Simulation summary

Task: estimate the optB88-vdW//r²SCAN+rVV10 result for the reaction O-H* + Hf(OtBu)4 → O-Hf(OtBu)3* + tBuOH (Hf(OtBu)4 = tetrakis(tert-butoxo)hafnium) at a full inhibitor layer of butanethiol (bound by BuSH + OH* → C4H9S* + H2O; 3.3 per nm²) on amorphous HfO₂ with 6.7 OH/nm² (1.19 nm² periodic slab model) (remark: not checked against measurements; a surface atom is drawn up, over an unknown barrier; an unconfirmed saddle; one patch of a glass that a learned potential made).
Answer: transition-state energy (relative to the separated reactants) 0.13 eV and shift of the transition-state energy by the inhibitor (inhibited less uninhibited surface, each at its best site) 2.18 eV

Task: estimate the rev-vdW-DF2 on r²SCAN+rVV10 geometries result for the reaction Ge-S + H2O → Ge-OH + H-S of one molecule with one Ge-S bond in amorphous GeS2 (lowest found in a search over such bonds) (remark: barely checked against measurements; a learned potential made the glass; probably about 0.2 eV too low, to judge by coupled cluster on molecules; the attacked bond doesn't fully break).
Answer: transition-state energy (relative to the free gas and the empty glass) -0.17 eV

Q: What does HSE06-D3(BJ)//r²SCAN+rVV10 give for the reaction Mo(CO)6 → Mo(CO)5* + CO at a full inhibitor layer of 1,3-dimethylimidazol-2-ylidene (bound by IMe → IMe*; 0.9 per nm²) on amorphous Al₂O₃ with 7.2 OH/nm² (1.11 nm² periodic slab model) (remark: not checked against measurements; one patch of a glass that a learned potential made; the slab has a lower form)?
A: The transition-state energy (relative to the separated reactants) is 0.22 eV, the activation barrier (from the adsorbed state) is 1.15 eV, the reaction energy (from the separated reactants to the adsorbed products) is -0.45 eV and the reaction energy (from the separated reactants to the separated products) is -0.26 eV.

Task: estimate the optB88-vdW//r²SCAN+rVV10 result for the reaction MoCl5 → MoCl4* + Cl* at a full inhibitor layer of diethyl disulfide (bound by Et2S2 → 2 C2H5S*; 2.6 per nm²), less one molecule per cell, on pristine Mo(110) (1.54 nm² periodic slab model) (remark: not checked against measurements; an unconfirmed saddle; the inhibitors move aside, over an unknown barrier).
Answer: transition-state energy (relative to the separated reactants) -6.10 eV and activation barrier (from the adsorbed state) 0.01 eV

Q: What does r²SCAN+rVV10 give for the reaction O-H* + Ru(EtCp)2 → O-Ru(EtCp)* + EtCpH (Ru(EtCp)2 = bis(ethylcyclopentadienyl)ruthenium) on amorphous MoO₃ with an OH density of 4.1 nm⁻², as a model of native Mo oxide (1.46 nm² periodic slab model) (remark: this method missed its lab check on barriers; one patch of a glass that a learned potential made)?
A: The transition-state energy (relative to the separated reactants) is -0.13 eV.

Task: estimate the rev-vdW-DF2//r²SCAN+rVV10 result for the reaction O-[C3H9Si]* + RuCp2 → O-Ru(C5H5)* + [C3H9Si]C5H5 (RuCp2 = bis(cyclopentadienyl)ruthenium) at a full inhibitor layer of (dimethylamino)trimethylsilane (bound by SiMe3(NMe2) + H* → SiC3H9* + C2H7N; 0.7 per nm²) on methylated a-SiO₂ representing SiOCH, with surface densities of 2.8 nm⁻² for Si-CH₃ and 1.4 nm⁻² for OH (1.45 nm² periodic slab model) (remark: not checked against measurements; a higher saddle may lie on the way; from a constrained structure, not a true saddle; one patch of a glass that a learned potential made; the slab may have a lower form).
Answer: transition-state energy (relative to the separated reactants) 2.97 eV and activation barrier (from the adsorbed state) 3.52 eV

Q: What does r²SCAN+rVV10 give for the reaction MoO2Cl2 → MoO2Cl* + Cl* on hydroxylated m-ZrO₂(1̄11) slab carrying 4.5 bridging OH per nm² (1.33 nm² periodic slab model) (remark: this method missed its lab check on barriers; other bonds change too)?
A: The transition-state energy (relative to the separated reactants) is -2.08 eV.

Task: estimate the rev-vdW-DF2//r²SCAN+rVV10 result for the reaction O-H* + AlMe2(OiPr) → O-AlMe2* + iPrOH (AlMe2(OiPr) = isopropoxodimethylaluminium) on Cu₂O(100) with bridging OH at an areal density of 5.6/nm², standing in for copper's native oxide (1.43 nm² periodic slab model) (remark: r2SCAN+rVV10 missed its lab check on barriers).
Answer: transition-state energy (relative to the separated reactants) -1.00 eV

Q: What does rev-vdW-DF2//r²SCAN+rVV10 give for the reaction [C2H5S]* + Hf(NMe2)4 → NMe2* + [C2H5S]Hf(NMe2)3 (Hf(NMe2)4 = tetrakis(dimethylamido)hafnium) at a full inhibitor layer of diethyl sulfide (bound by Et2S → C2H5S* + C2H5*; 2.7 per nm²), less one molecule per cell, on bare W(110) (1.48 nm² cell) (remark: not checked against measurements; from a constrained structure, not a true saddle; the products lie above the transition state)?
A: The transition-state energy (relative to the separated reactants) is 0.63 eV.

Q: What does r²SCAN+rVV10 give for the reaction Si-O + HCl → Si-Cl + H-O of one molecule with one Si-O bond in amorphous-phase Si₂N₂O (attacked Si centre linked to 3 O and 1 N, at one 1.63 Å bond selected for a low-lying TS and product, leaving O shared by 2 Si at an angle of 120°) (remark: barely checked against measurements; a learned potential made the glass; probably about 0.2 eV too low, to judge by coupled cluster on molecules; the attacked bond doesn't fully break)?
A: The transition-state energy (relative to the free gas and the empty glass) is 0.33 eV and the activation barrier (from the molecule's lowest state beside the bond) is 0.39 eV.

Q: What does optB88-vdW//r²SCAN+rVV10 give for the reaction Si-H* + Ru(EtCp)2 → Si-Ru(EtCp)* + EtCpH (Ru(EtCp)2 = bis(ethylcyclopentadienyl)ruthenium) at a full inhibitor layer of (dimethylamino)trimethylsilane (bound by SiMe3(NMe2) + H* → SiC3H9* + C2H7N; 3.4 per nm²) on (2×1)-reconstructed Si(100) with each dimer capped by one OH and one H (OH groups all on the same side of the row) (1.18 nm² periodic slab model) (remark: not checked against measurements; from a constrained structure, not a true saddle)?
A: The transition-state energy (relative to the separated reactants) is 6.91 eV.

Task: estimate the rev-vdW-DF2 on r²SCAN+rVV10 geometries result for the reaction Si-O + H2O → Si-OH + H-O of one molecule with one Si-O bond in methylated silica glass (SiCOH) with equal numbers of methyl groups and Si atoms (simulation cell Si₂₂C₂₂O₃₃H₆₆) (site-averaged over 3 representative bonds) (remark: barely checked against measurements; the glass is a bond-switching model; probably about 0.2 eV too low, to judge by coupled cluster on molecules).
Answer: transition-state energy (relative to the free gas and the empty glass) 1.26 eV and activation barrier (from the molecule's lowest state beside the bond) 1.48 eV

Q: What does r²SCAN+rVV10 give for the reaction TiBr4 → TiBr3* + Br* on pristine Ru(0001) (1.01 nm² periodic slab model) (remark: this method missed its lab check on barriers; a higher saddle may lie on the way; other bonds change too)?
A: The transition-state energy (relative to the separated reactants) is -4.34 eV.

Task: estimate the r²SCAN on r²SCAN+rVV10 geometries result for the reaction Si-CH3 + HCl → Si-Cl + CH4 of one molecule with one Si-CH3 bond in OSG (SiCOH) with two methyl groups per three Si atoms (modeled as Si₂₇C₁₈O₄₅H₅₄) (site-averaged over 3 representative bonds) (remark: barely checked against measurements; the glass is a bond-switching model; probably about 0.2 eV too low, to judge by coupled cluster on molecules).
Answer: transition-state energy (relative to the free gas and the empty glass) 1.88 eV and activation barrier (from the molecule's lowest state beside the bond) 1.87 eV

Task: estimate the r²SCAN on r²SCAN+rVV10 geometries result for the reaction P-O + HF → P-F + H-O of one molecule with one P-O bond in phosphosilicate glass with one P to eight Si (modelled as Si32P4O74) (at one 1.55 Å bond picked as typical, with the attacked P bonded to 4 O, and the leaving O to 1 P and 1 Si at an angle of 147° to the bond) (remark: barely checked against measurements; the glass is a bond-switching model; other bonds change too; probably about 0.2 eV too low, to judge by coupled cluster on molecules; the highest of 3 saddles; the H passes by way of another atom; a higher saddle may lie on the way).
Answer: transition-state energy (relative to the free gas and the empty glass) 0.98 eV and activation barrier (from the molecule's lowest state beside the bond) 1.49 eV

Task: estimate the optB88-vdW//r²SCAN+rVV10 result for the reaction N-H* + Hf(NMe2)4 → N-Hf(NMe2)3* + HNMe2 (Hf(NMe2)4 = tetrakis(dimethylamido)hafnium) at a full inhibitor layer of butylamine (bound by BuNH2 → C4H11N*; 1.7 per nm²) on amorphous Si₃N₄, surface groups: 4.3 NH₂/nm² + 4.3 NH/nm² (1.16 nm² periodic slab model) (remark: not checked against measurements; its edge-sharing tetrahedra may be unusually reactive; one patch of a glass that a learned potential made; the reference layer relaxed to a lower form; the slab has a lower form).
Answer: transition-state energy (relative to the separated reactants) -0.94 eV, activation barrier (from the adsorbed state) 0.46 eV, shift of the transition-state energy by the inhibitor (inhibited less uninhibited surface, each at its best site) 0.00 eV, reaction energy (from the separated reactants to the adsorbed products) -1.61 eV and reaction energy (from the separated reactants to the separated products) -1.19 eV